When the etch step (*O)Si(CH3)3 + HF(g) → *OH + SiF(CH3)3(g) (HF breaking the last Si-O back bond) on trimethylsilyl-passivated SiO2 (101) surface (α-cristobalite model) with 2.4 ≡Si-O-SiMe3 and 2.4 OH per nm² (lateral cell area of 1.63 nm²) is calculated with HSE06-D3(BJ)//r2SCAN+rVV10 (remark: r2SCAN+rVV10 missed its lab check on barriers), the forward activation barrier starting from the adsorbed reactant is 1.41 eV, the transition-state energy relative to the separated reactants is 0.88 eV and the reverse activation energy from the adsorbed products is 1.74 eV.

We ran r2SCAN+rVV10 on tricarbonyl(trimethylenemethane)ruthenium adsorbed on a full inhibitor layer of trimethoxy(propyl)silane (bound by Si(nPr)(OMe)3 + H* → SiC5H13O2* + CH4O; 1.8 per nm²), less one molecule per cell, on H/O/TiN(111) with a full O layer on the next-layer N sites and an H:O ratio of 1:3, H sitting on O (lateral cell area: 1.62 nm²) and found that its shortest distance from the molecule's C to the surface's H is 2.22 Å, its height of the precursor Ru atom above the topmost heavy atom of the undisturbed layer is 0.2 Å and its Bader charge of the adsorbate is 0.01 e.

When near-interface oxygen vacancy in a-Al2O3/a-SiO2 (at a depth of 5.9 Å in amorphous SiO2 from interface 1, 2-fold coordinated by Si) is calculated with HSE06 (remark: one site in one model; one charge is only metastable; not converged with the cell's size; this method missed its lab check; includes rebonding), the ε_vert(-2→-1) − E_VBM(a-Al2O3) is 4.13 eV, the E_relax after vertical transition (-2 → -1) is 1.96 eV and the mass-weighted displacement ΔQ between charge states -1 and -2 is 22.4 amu^½ Å.

We ran optB88-vdW on rev-vdW-DF2 geometries on an ordered monolayer of the phosphonic acid C8H19O3P (R-PO(OH)2 → RPO3* + H2, R = octyl) on bare Au(111) (4.58 molecules per nm², 1 per cell) (remark: this kind of calculation missed its lab check; such changes were mostly too negative; noisy by about 0.05 eV; without the herringbone reconstruction) and found that its overlayer-induced change in work function ΔW is 0.04 eV.

We ran transition-state theory on rev-vdW-DF2//r2SCAN+rVV10 on the etch step (*N)SiF3 + HCOOH(g) → *NH + SiF3(OCHO)(g) (HCOOH breaking the last Si-N back bond; once the site has reacted with 2 HF) on β-Si3N4(0001) with 6.0 NH2 and 6.0 NH per nm² (1.50 nm² cell) (remark: r2SCAN+rVV10 missed its lab check on barriers) and found that its common logarithm of the reaction frequency per free site in s⁻¹ at 25 °C, gas supplied at 1 Torr is -2.8, its common logarithm of the reaction frequency per free site in s⁻¹ at 250 °C, gas supplied at 1 Torr is -1.6, its common logarithm of the reaction frequency per free site in s⁻¹ at 600 °C, gas supplied at 1 Torr is -0.8, its log10 of the rate coefficient in s⁻¹ for crossing the activation barrier from the adsorbed state, 25 °C is -2.4, its log10 of the rate coefficient in s⁻¹ for crossing the activation barrier from the adsorbed state, 250 °C is 3.4 and its log10 of the rate coefficient in s⁻¹ for crossing the activation barrier from the adsorbed state, 600 °C is 6.5.

When the gas-phase reaction Ga(NMe2)3 → GaH(NMe2)2 + MeN=CH2 is calculated with transition-state theory on CCSD(T)//PBE0-D3(BJ) (remark: not checked against measurements), the common logarithm of the unimolecular rate coefficient in the high-pressure limit (s⁻¹), 200 °C is -7.8, the common logarithm of the unimolecular rate coefficient in the high-pressure limit (s⁻¹), 300 °C is -4.1 and the common logarithm of the unimolecular rate coefficient in the high-pressure limit (s⁻¹), 400 °C is -1.4.

We ran LAK on r2SCAN geometries on a Zn atom (with a share of the trapped electrons; neighbours O at 1.99, 2.02 and 2.03 Å; nearest metal In at 2.55 Å; 5.51 Å from the defect) at interstitial H (charge -1; as a hydroxyl; nearest metals Zn at 2.5 Å, Ga at 2.6 Å, Ga at 2.6 Å, Zn at 2.7 Å and In at 3.0 Å) in InGaZnO4 with an amorphous structure (remark: such values missed their lab check; a learned potential made the glass; it may ionize in a larger cell; metals trap two of the electrons, and in HSE06 such forms are almost never as stable as charge +1; includes a lasting rearrangement of the glass) and found that its zinc-67 quadrupolar coupling C_Q is -13.1 MHz and its EFG tensor asymmetry is 0.35.

When Nb at the (10-12)[1-210] symmetric tilt grain boundary in hcp Ru (one solute atom per 0.69 nm²) is calculated with RPBE (remark: only its sign in r2SCAN was checked against measurements), the Rice-Wang ΔW_sep per solute, most favorable free-surface site on either side of the fracture (< 0 embrittling) is 0.09 eV.

When the reaction Mo(cht)(CO)3 → Mo(cht)(CO)3* (between the inhibitors; Mo(cht)(CO)3 = tricarbonyl(cycloheptatriene)molybdenum) at a full inhibitor layer of ethanol (bound by EtOH → C2H5O* + ½ H2; 5.9 per nm²), less one molecule per cell, on bare Mo(110) (1.54 nm² cell) is calculated with rev-vdW-DF2//r2SCAN+rVV10 (remark: not checked against measurements; the inhibitors move aside, over an unknown barrier; the reference layer relaxed to a lower form; the top may be a constrained point on the way into the layer), the transition-state energy relative to the separated reactants is 0.90 eV and the E_TS − E_IS, with the adsorbed state as initial state (IS) is 1.40 eV.

When N on Si's site in diamond cubic Si [Fd-3m] (charge -1, C3v symmetry, local vibrational mode: the only one, 2-fold degenerate) is calculated with r2SCAN, the mode kinetic energy fraction on the defect N is 0.78, the kinetic energy fraction of the mode localised on the largest contributor of the 3 Si neighbours at 1.83 Å from the defect N is 0.07, the 2nd largest fractional contribution to the mode kinetic energy among the 3 Si neighbours 1.83 Å away from the N of the defect is 0.07 and the kinetic energy fraction of the mode localised on the 3rd largest contributor of the 3 Si neighbours at 1.83 Å from the defect N is 0.07.

We ran B2GP-PLYP-D3(BJ)//ωB97X-D3(BJ) on the gas-phase dissociative electron attachment e⁻ + SiCl3(NHtBu) → SiCl2(NHtBu) + Cl⁻ (remark: not checked against measurements) and found that its minimum energy thermochemically required for the reaction at 0 K is 1.18 eV.

When an O atom (bonded to O, and to Ru of the surface; one of 2 alike) of intact adsorbed O2 on bare RuAl(110) surface (1.00 nm⁻² coverage) is calculated with RPBE ΔSCF on r2SCAN+rVV10 geometries (remark: its lab check passed, but had no case like this; at best metastable, as a reacted form is lower), the O 1s core-level binding energy relative to E_F (calibrated against one experimental peak) is 530.96 eV.